Hf2Cu2GeSiBiSb in I2_12_12_1, No. 24
functional: DFT (LDA)
remark: doubtful: it includes the strain energy of another functional's geometry
energy of mixing from Hf2Cu2GeSiSb2 and Hf2Cu2GeSiBi2 in the P-4m2 structure: 3.941 meV/atom